First-principles data

formula & space group & functional & rigidity modulus [GPa] & Young's modulus (Y) [GPa] \\
\hline
SrNi₂AsP & #129 & r²SCAN & 37 & 96 \\
LiMgPtSn & F-43m & r²SCAN & 45 & 117 \\
HoTaOs₂ & #225 & PBE & 92 & 240 \\
TlHgBr₃ & #62 & r2SCAN+rVV10 & 7 & 19 \\
MgZr₂In₄Sn & #139 & r²SCAN & 24 & 64 \\
BaCu2O2 & I41/amd & PBE & 21 & 56 \\
Lu2ReO5 & I4/m & r²SCAN & 67 & 179 \\
Zr₄Pt₃Be₂Si₃ & #6 & r²SCAN & 91 & 232 \\